- BiSbSe2Te, point defect Cl_Te in a sheet, site fraction 1/7: r²SCAN work function φ 4.7 eV
- AgCo in P-6m2, (11-20) slab, 8.0 Å thick film: GGA-PBEsol work function φ 4.3 eV
- BrCoS, freestanding sheet: GGA-PBEsol work function φ 5.7 eV
- Mn3Sn in P63/mmc, (0001) slab, 4.3 Å thick film: DFT-LDA work function φ 4.3 eV